PBEsol on HSE06 geometries predicts that rhenium replacing silicon (Re_Si) in β-Si3N4 (charge 0, spin 1/2, about Cs symmetry, nucleus: Si with 4 N at 1.72 to 1.73 Å, 5.28 Å from the atom with the most spin, mean of 2 alike) (remark: the isotropic part lacks core polarization) has an isotropic hyperfine constant a(²⁹Si) of -3.65 MHz and an axial spin-dipolar term b of the ²⁹Si A-tensor (A∥ = a_iso + 2b) of -0.36 MHz.
HSE06 hybrid DFT predicts that zirconium replacing silicon complexed with zirconium replacing silicon (Zr_Si–Zr_Si) in alpha-quartz SiO2 [P3_221] (charge +1, spin 1/2, about C1 symmetry, nucleus: Si with 4 O at 1.60 to 1.62 Å, 3.26 Å from the atom with the most spin) (remark: the isotropic part lacks core polarization) has an isotropic hyperfine constant a(²⁹Si) of 1.52 MHz and an axial spin-dipolar term b of the ²⁹Si A-tensor (A∥ = a_iso + 2b) of -0.45 MHz.
PBEsol on HSE06 geometries predicts that manganese replacing hafnium (Mn_Hf) in hafnon (HfSiO4) (charge +2, spin 5/2, about Cs symmetry, nucleus: Si with 4 O at 1.60 to 1.64 Å, 3.51 Å from the atom with the most spin) (remark: the isotropic part lacks core polarization) has an isotropic hyperfine constant a(²⁹Si) of 7.27 MHz and an axial spin-dipolar term b of the ²⁹Si A-tensor (A∥ = a_iso + 2b) of 0.31 MHz.
PBEsol on HSE06 geometries gives tungsten replacing silicon (W_Si) in 3C-SiC (3C polytype, charge +1, spin 1/2, about D2d symmetry, nucleus: Si with 4 C at 1.87 to 1.90 Å, 3.13 Å from the atom with the most spin, mean of 8 alike) (remark: not a gapped ground state in this method; the isotropic part lacks core polarization) an isotropic hyperfine constant a(²⁹Si) of -39.0 MHz and an axial spin-dipolar term b of the ²⁹Si A-tensor (A∥ = a_iso + 2b) of -2.38 MHz.
DD-PBE0 on HSE06 geometries predicts that Bi on Si's site next to Pt on Si's site in diamond cubic Si [Fd-3m] (charge 0, spin 1/2, about Cs symmetry, nucleus: Si with 4 Si at 2.35 to 2.36 Å, 3.47 Å from the atom with the most spin) (remark: the ground state is unsure; the isotropic part lacks core polarization) has an isotropic hyperfine constant a(²⁹Si) of -18.6 MHz and an axial spin-dipolar term b of the ²⁹Si A-tensor (A∥ = a_iso + 2b) of -2.93 MHz.
HSE06 hybrid DFT gives an oxygen interstitial complexed with a fluorine interstitial (O_i–F_i) in zinc-blende SiGe (an ordered alloy, charge 0, spin 1/2, about Cs symmetry, nucleus: Si with 4 Ge at 2.39 to 2.40 Å, 5.95 Å from the atom with the most spin) (remark: this charge is never the stable one; sensitive to the k-mesh; the isotropic part lacks core polarization) an isotropic hyperfine constant a(²⁹Si) of -18.2 MHz and an axial spin-dipolar term b of the ²⁹Si A-tensor (A∥ = a_iso + 2b) of -2.61 MHz.
DD-PBE0 on HSE06 geometries predicts that F on O's site in ZrSiO4 [I41/amd] (charge 0, spin 1/2, about Cs symmetry, nucleus: Si with 4 O at 1.63 to 1.64 Å, 3.65 Å from the atom with the most spin) (remark: this charge is never the stable one; the isotropic part lacks core polarization) has an isotropic hyperfine constant a(²⁹Si) of -13.5 MHz and an axial spin-dipolar term b of the ²⁹Si A-tensor (A∥ = a_iso + 2b) of -0.54 MHz.